Calculated properties

* ordered MgI0.25Br1.75 in Cm: r²SCAN mean distance from the Mg site to its 6 nearest neighbours 2.717 Å